Computed values

Sc3Co4Pd2In2Sn [#71] was studied in r2SCAN meta-GGA, where its B0 equals 119 GPa. LaMgTiN3 [Pnma] was studied in r2SCAN meta-GGA, where its theoretical density equals 4.72 g cm⁻³, its E_hull (compound itself excluded from the hull) equals 190 meV atom⁻¹ and its atomisation energy per atom equals 5.48 eV atom⁻¹. Within r2SCAN meta-GGA, BeZnP2 [#63] is found to have a B0 of 86 GPa. Within evGW0 from r²SCAN, KAuSe2 [P4/mbm] is found to have a lowest direct quasiparticle bandgap at the evGW₀ level of 2.32 eV. Within r²SCAN+rVV10, Mg2Cr2S5 [#12] is found to have a cell volume per atom of 17.8 A^3/atom. Within HSE06 hybrid DFT, SbAsS3 [P-1] is found to have a calculated E_gap of 2.31 eV. Measurements on SbAsS3 (amorphous) find an optical gap of 1.87 eV (film, 298 K, indirect allowed Tauc fit, after 532 nm laser illumination, optical transmission). BiAlSe2F4 [#2] was studied in r²SCAN+rVV10, where its calculated direct gap Eg^dir equals 0.50 eV. Within r²SCAN+rVV10, BaCdInBi2 (0001) [#194] is found to have a surface energy σ of 0.52 J/m2. Within r²SCAN+DMFT at 600 K with a fixed double counting, FeGa3 [P63/mmc] (double counting: fixed, kelvin: 600) is found to have a minimum of the magnetic-ion character at the VBM and at the CBM (DMFT, 0 if gapless or if the gap is set by a wide band) of 0.00 %. Within r²SCAN+rVV10, NiCu2GeP4 [I4/mmm] is found to have a theoretical density of 5.62 g cm⁻³, an E_hull (compound itself excluded from the hull) of 358 meV atom⁻¹, an atomisation energy per atom of 3.82 eV atom⁻¹ and an electronic DOS g(EF) of 0.34 per eV per atom. Within r2SCAN meta-GGA, ScFe4B [#191] is found to have a shear modulus μ of 90 GPa and a Young's modulus E of 228 GPa. Within r2SCAN meta-GGA, Ti7B10C2 [R-3m] is found to have a net magnetization of 0.00 μB per atom. ScAs3S6 [#14] was studied in r²SCAN+rVV10, where its net magnetization equals 0.00 μB per atom. Within r2SCAN meta-GGA, Y4ZrSi [Cm] is found to have a largest atomic magnetic moment of 0.60 μB, a magnetization of 0.03 T, a magnitude of the spin polarisation P at the Fermi energy of 6 % and an energetic preference for ferromagnetism over the lowest-lying alternative ordering of -18 meV per magnetic atom. Within r2SCAN meta-GGA, ScRu3Ge [#225] is found to have a theoretical density of 9.10 g cm⁻³, an E_hull (compound itself excluded from the hull) of 183 meV atom⁻¹, an atomisation energy per atom of 5.69 eV atom⁻¹ and an electronic DOS g(EF) of 0.43 per eV per atom. Within r²SCAN+U+rVV10, Cu2FeAlRh2O7 [R3m] is found to have an E_f of -1.43 eV atom⁻¹. Within r2SCAN meta-GGA, PtAu2ZrO5 [P-1] is found to have a net magnetization of 0.00 μB per atom. Within r2SCAN meta-GGA, yttrium orthoaluminate (YAlO3) [#62] is found to have a theoretical density of 5.35 g cm⁻³, an E_hull (compound itself excluded from the hull) of -2 meV atom⁻¹ and an atomisation energy per atom of 6.89 eV atom⁻¹. When it is measured, the density is 5.35 g/cm³ (orthorhombic, single crystal, undoped). Within r2SCAN meta-GGA, VMnC [P21212] is found to have a shear modulus μ of 103 GPa and a Young's modulus E of 255 GPa. Within DFT (PBEsol), Rh3WO8 [P2] is found to have a cell volume per atom of 10.4 A^3/atom. Within r²SCAN+rVV10, LaVP2 [#8] is found to have a theoretical density of 5.02 g cm⁻³, an E_hull (compound itself excluded from the hull) of 72 meV atom⁻¹, an atomisation energy per atom of 5.37 eV atom⁻¹ and an electronic DOS g(EF) of 0.19 per eV per atom. Within r²SCAN+rVV10, palladium monocarbide (PdC) [#216] is found to have a theoretical density of 7.73 g cm⁻³, an E_hull (compound itself excluded from the hull) of 1226 meV atom⁻¹, an atomisation energy per atom of 4.85 eV atom⁻¹ and an electronic DOS g(EF) of 0.45 per eV per atom. Within r2SCAN meta-GGA, MnCoAl2 [#139] is found to have a theoretical density of 5.55 g cm⁻³, an E_hull (compound itself excluded from the hull) of 80 meV atom⁻¹, an atomisation energy per atom of 4.14 eV atom⁻¹ and an electronic DOS g(EF) of 0.40 per eV per atom. Within r2SCAN meta-GGA, the (111) surface of Co3Si [Fm-3m] is found to have a surface energy σ of 2.45 J/m2. Within r2SCAN meta-GGA, Au2RuO3 [Pm] is found to have a net magnetization of 0.01 μB per atom. MnScTiO5 [P21] was studied in r²SCAN+U, where its E_f equals -3.10 eV atom⁻¹. Within HSE06 hybrid DFT, LiB3O2N2 [#115] is found to have a calculated E_gap of 6.54 eV. BaHgGe2O6 [#1] was studied in r2SCAN meta-GGA, where its cell volume per atom equals 15.2 A^3/atom. Within r²SCAN+rVV10, W2SiO6 [#12] is found to have a calculated E_gap of 1.52 eV. Within LAK, Sc4C3 [#220] is found to have a cell volume per atom of 13.6 A^3/atom. Within r2SCAN meta-GGA, marcasite iron ditelluride (210) [#58] (non-spin-polarized) is found to have a surface energy σ of 1.04 J/m2. Within r²SCAN+U+rVV10, Cu2CoSbO5 [#2] is found to have a cell volume per atom of 11.2 A^3/atom.